DFT results

A sheet of W2S3Se [Pmn21] (3 layers) was studied in LDA (remark: doubtful), where its E_vac − E_CBM equals 5.0 eV.
The (100) surface of Mg5ZnO6 [C2/m] (6.3 Å film) was studied in PBEsol, where its E_vac − E_CBM equals 2.1 eV.